At the harmonic transition-state theory on rev-vdW-DF2 level, the reaction Mo((CH3)3CN)2Cl2* + Al(CH3)3* → Mo((CH3)3CN)2Cl* + Al(CH3)3Cl* on Mo(110) (remark: this method missed its lab check on barriers; only an estimate, as no saddle converged) shows a log10 of the forward reaction rate per site in s⁻¹ at unit coverages and 200 °C of 3.6, a log10 of the forward reaction rate per site in s⁻¹ at unit coverages and 300 °C of 5.2 and a log10 of the forward reaction rate per site in s⁻¹ at unit coverages and 400 °C of 6.3.